[optB88-vdW//rev-vdW-DF2] reaction 6 Zn(C2H5)2(g) + 2 MoOF4(g) → Mo(s) + MoO2F2(g) + 6 Zn(C2H5)F(g) + 3 C2H4(g) + 3 C2H6(g) (remark: this method missed its lab check, putting depositions too far uphill): reaction energy (electronic) = -0.51 eV, Gibbs free energy change at 200 °C for gaseous reactants and products each at 1 bar = -4.05 eV, Gibbs free energy change at 300 °C for gaseous reactants and products each at 1 bar = -4.74 eV, Gibbs free energy change at 400 °C for gaseous reactants and products each at 1 bar = -5.42 eV